r2SCAN meta-GGA predicts that Sn_Sb (site 5 of 5) in Ga₇As₂Sb₅ (space group #8) (1 in 15) has an energy of substitution of 0.83 eV.

AM05 gives Ga substituting for Mg (site 1 of 2) in Mg2HfZrN4 (space group P2/m) (1 in 8) (remark: doubtful: it includes the strain energy of another functional's geometry) an energy of substitution of 2.41 eV.